Calculated properties

crystal & space group & functional & result \\
\hline
Ca2Ni4PtGe3 & P-4m2, tetragonal & r2SCAN & electron occupation of the 4p subshell per germanium atom 3.3; occupied Ge 4p band centre relative to EF -3.44 eV \\
BaCu3As2 & C2/m, monoclinic & r2SCAN & electron occupation of the 4p subshell per arsenic atom 4.4; occupied As 4p band centre relative to EF -3.11 eV \\
PdAu5Ga4 & C2/m, monoclinic & r2SCAN & electron occupation of the 4p subshell per gallium atom 2.1; occupied Ga 4p band centre relative to EF -3.92 eV \\
ScZrCu & Fmmm, orthorhombic & r2SCAN & electron occupation of the 3d subshell per scandium atom 1.8; occupied Sc 3d band centre relative to EF -1.45 eV; electron occupation of the 4d subshell per zirconium atom 3.4; occupied Zr 4d band centre relative to EF -1.28 eV; electron occupation of the 3d subshell per copper atom 9.7; occupied Cu 3d band centre relative to EF -3.48 eV \\